Relaxed structures from a DFT study of the gas-phase abstraction Zr(N(CH3)2)4 + H → Zr(CH3NCH2)(N(CH3)2)3 + H2

They can include metastable forms and fragments. Learned potentials proposed many of the starting structures.

The reactants' complex (8 C, 25 H, 4 N and 1 Zr atoms, doublet), relaxed in ωB97X-D3(BJ):
38
pbc="F F F"
Zr -0.251 -0.09 0.022
C 0.006 0.995 2.954
H -0.907 0.383 3.021
H 0.74 0.592 3.682
H -0.255 2.019 3.29
N 0.522 0.991 1.6
C 1.71 1.807 1.466
H 2.542 1.448 2.106
H 1.518 2.864 1.741
H 2.072 1.803 0.424
C -0.549 2.953 -1.016
H 0.274 3.625 -1.323
H -1.476 3.312 -1.499
H -0.668 3.019 0.075
N -0.238 1.592 -1.401
C -0.152 1.413 -2.835
H 0.021 0.355 -3.075
H -1.073 1.75 -3.344
H 0.691 2.008 -3.235
C 2.352 -0.734 -1.508
H 3.216 -1.255 -1.046
H 2.451 0.339 -1.271
H 2.458 -0.836 -2.607
N 1.084 -1.25 -1.037
C 0.914 -2.654 -1.353
H -0.066 -3.012 -1.002
H 1.696 -3.284 -0.884
H 0.962 -2.836 -2.446
C -0.876 -2.229 1.707
H 0.201 -1.955 1.706
H -1.215 -2.152 2.759
H -0.925 -3.296 1.41
N -1.629 -1.367 0.814
C -3.036 -1.677 0.773
H -3.548 -0.992 0.082
H -3.509 -1.579 1.771
H -3.219 -2.716 0.428
H -1.842 0.643 -0.947
